Simulation summary

Task: estimate the r2SCAN with independent particles and G0W0's gap, at 230 nm result for ZrO(O2) [P21/m].
Answer: birefringence at 230 nm (if below the direct band gap) 0.251 and refractive index n at 230 nm (below the direct band gap) 2.12